First-principles data

Formula, Space group, Functional, Shear modulus [GPa], Young's modulus [GPa], experiment
Zn2InTaN4, "I-42m, tetragonal", r2SCAN+rVV10, 62, 165, -
AlHSiO4, "P2/m, monoclinic", DFT (r2SCAN), 202, 482, -
β-CuSCN, "P6_3mc, hexagonal", DFT (r2SCAN), 16, 45, -
LuZr2Pt3Sn2Bi, "Imm2, orthorhombic", DFT (r2SCAN), 61.9, 160, -
Hf3OsSi3, "Cmcm, orthorhombic", DFT (r2SCAN), 107, 269, -
Bi2SeS2, Pnma, r2SCAN+D4, 17, 43, -
AgAlS2, P-4m2, r2SCAN+rVV10, 20, 56, -
Hf10Nb6C15, "Im-3m, cubic", DFT (r2SCAN), 187, 451, -
Au3Cd5, "I4/mcm, tetragonal", DFT (r2SCAN), 25, 69, -
VO2, "P2_1/c, monoclinic", r2SCAN+rVV10, 67, 176, -
BeAl2O4, "Imma, orthorhombic", DFT (r2SCAN), 154, 375, "BeAl2O4 (chrysoberyl): shear modulus 160 GPa (single crystal, 298 K, isotropic aggregate value); BeAl2O4 (chrysoberyl, Pnma): Young's modulus 470 GPa (single crystal, approximate value)"
CuZnTeI, "R3m, rhombohedral", r2SCAN+rVV10, 20, 53, -
NbNF2, "P3_121, trigonal", DFT (PBEsol), 45, 107, -
CeRhPd6, "P4/mmm, tetragonal", DFT (r2SCAN), 47, 130, -
CsTaMo3Se6S2, "P-6m2, hexagonal", r2SCAN+rVV10, 19, 49, -
Y6WMo5O18, "P2_1, monoclinic", r2SCAN+U, 70, 186, -